Formula	Case	Theory	Remark	Thermochemical threshold energy at 0 K [eV]
electron-impact ion-pair formation from gas-phase Co(SiH₃)(CO)₄ yielding Co(CO)₄⁺ and SiH₃⁻	-	PBE0-D3(BJ)//ωB97X-D3(BJ)	not checked against measurements; the double hybrid and the other functionals disagree; a ground state's spin is unsure	8.40
gas-phase negative ion formation via e⁻ + CHBr → CBr + H⁻	-	B2GP-PLYP-D3(BJ)//ωB97X-D3(BJ)	not checked against measurements; a ground state's spin is unsure	2.81
gas-phase dissociative ionization e⁻ + BHMe2 → BHMe⁺ + CH3 + 2 e⁻	-	PBE0-D3(BJ)//ωB97X-D3(BJ)	not checked against measurements	11.43
reaction IrCl(NH₂)(g) + e⁻ → IrCl(g) + NH₂⁻(g)	-	CCSD(T)//ωB97X-D3(BJ)	not checked against measurements; a ground state's spin is unsure; spin-contaminated	2.83
the gas-phase dissociative ionization e⁻ + CoF3 → CoF2⁺ + F + 2 e⁻	-	B2GP-PLYP-D3(BJ)//ωB97X-D3(BJ)	not checked against measurements	14.11
gas-phase electron-impact dissociative ionization Mo(O)HCl + e⁻ → O⁺ + MoHCl + 2e⁻	-	B2GP-PLYP-D3(BJ)//ωB97X-D3(BJ)	not checked against measurements	20.53
the gas-phase dissociative ionization e⁻ + CuCl(PH3) → Cu(PH3) + Cl⁺ + 2 e⁻	-	PBE0-D3(BJ)//ωB97X-D3(BJ)	not checked against measurements	17.87
gas-phase electron-impact dissociative ionization SnCl₂Br₂ + e⁻ → Cl⁺ + SnClBr₂ + 2e⁻	-	B2GP-PLYP-D3(BJ)//ωB97X-D3(BJ)	not checked against measurements	16.32
gas-phase formation of the bare Pd⁺ ion via e⁻ + Pd(OH) → Pd⁺ + OH + 2e⁻	-	r2SCAN-D4//ωB97X-D3(BJ)	not checked against measurements	10.93
gas-phase dissociative ionization e⁻ + WF5(OtBu) → WF4(OtBu)⁺ (as loosely held pieces) + F + 2 e⁻	-	ωB97M-V//ωB97X-D3(BJ)	not checked against measurements	12.04
gas-phase ion-pair formation e⁻ + MoCp → Mo⁺ + Cp⁻ + e⁻	-	PBE0-D3(BJ)//ωB97X-D3(BJ)	not checked against measurements	7.67
the gas-phase dissociative ionization e⁻ + Hacnac → acnac + H⁺ + 2 e⁻	parent molecule: 4-methylamino-3-penten-2-one, acnac: the neutral radical of the 4-methylamino-3-penten-2-onato ligand	B2GP-PLYP-D3(BJ)//ωB97X-D3(BJ)	this method's mean absolute error is over its lab check's limit	17.70
gas-phase dissociative electron attachment e⁻ + Si(NMe2)2(OH) → Si(NMe2)(OH) + NMe2⁻	-	B2GP-PLYP-D3(BJ)//ωB97X-D3(BJ)	not checked against measurements	1.42
gas-phase dissociative ionization e⁻ + HfI(NMe2)2 → HfI(NMe2) + NMe2⁺ + 2 e⁻	-	B2GP-PLYP-D3(BJ)//ωB97X-D3(BJ)	not checked against measurements; a ground state's spin is unsure; the ion is taken intact, though it has a lower isomer	12.82
electron-induced heterolytic cleavage HfCl₂Br₂ → HfCl₂Br⁺ + Br⁻ in the gas phase	-	B2GP-PLYP-D3(BJ)//ωB97X-D3(BJ)	not checked against measurements	9.05
gas-phase dissociative electron attachment e⁻ + GeCp2 → GeCp + Cp⁻	-	ωB97M-V//ωB97X-D3(BJ)	not checked against measurements	0.98